Computed values

PBEsol predicts that AlIn₃O₆ (space group Cm) (remark: doubtful) has a harmonic average of the effective mass of holes over crystal directions of 8.497 m_0. PBE+U gives brookite TiO₂ a harmonic average of the effective mass of holes over crystal directions of 1.538 m_0. In the lab, TiO2 (anatase, I41/amd) shows a hole mass of 0.8 m_e. PBEsol predicts that Bi2AsPO8 (space group C2) has a harmonic average of the effective mass of holes over crystal directions of 1.706 m_0. LDA gives MgPbO2 (space group Amm2) a harmonic average of the effective mass of holes over crystal directions of 0.718 m_0. r2SCAN predicts that beta-Ge3N4 (space group P63/m) (remark: doubtful) has a harmonic average of the effective mass of holes over crystal directions of 6.223 m_0. PBEsol predicts that 2H-SiC (space group P6₃mc) has a harmonic average of the effective mass of holes over crystal directions of 0.733 m_0, a polycrystalline shear modulus in the Voigt-Reuss-Hill approximation of 184.7 GPa, a polycrystalline Young's modulus (Hill) of 433.8 GPa, a C11 of 503.5 GPa and a C12 of 110.3 GPa. In the lab, SiC (4-layer polytype, P63mc) shows a Young's modulus of 440 GPa (ceramic, mixed 4H/6H, powder with 0.22 wt% O, 3.19 g/cm3). In the lab, SiC (6H, P63mc) shows a hole mass of 1 m_e. In the lab, SiC (phase not stated) shows a shear modulus of 192 GPa. TASK predicts that MgSiNSb (space group P3m1) has a harmonic average of the effective mass of holes over crystal directions of 0.228 m_0. LAK predicts that a 2D form of W₃MoTe₈ has a harmonic average of the effective mass of holes over crystal directions of 0.430 m_0. WC predicts that Ag₃TlSe₂ (space group C2/m) (-2.4% biaxial strain in the (001) plane) (remark: doubtful: the gap is so narrow that the bands may be inverted) has a harmonic average of the effective mass of holes over crystal directions of 0.244 m_0. PBE+D3 predicts that In2GaAlAs3P (space group Cm) has a harmonic average of the effective mass of holes over crystal directions of 0.109 m_0. LDA predicts that α-alane (AlH₃) (-2.4% biaxial strain in the (0001) plane) has a harmonic average of the effective mass of holes over crystal directions of 0.959 m_0. r2SCAN gives pyrochlore In₂Ge₂O₇ (+0.5% biaxial strain in the (110) plane) (remark: doubtful) a harmonic average of the effective mass of holes over crystal directions of 1.867 m_0. revPBE gives alpha-quartz GeO₂ (space group P3₂21) (+1% biaxial strain in the (0001) plane) (remark: doubtful) a harmonic average of the effective mass of holes over crystal directions of 4.308 m_0. PBEsol gives BeO (space group P4₂/mnm) a harmonic average of the effective mass of holes over crystal directions of 1.246 m_0. PBEsol predicts that a 2D form of Hf₄SeS₇ has a harmonic average of the effective mass of holes over crystal directions of 0.226 m_0. PBEsol gives HfZr3O8 (space group C222) (remark: doubtful) a harmonic average of the effective mass of holes over crystal directions of 1.138 m_0.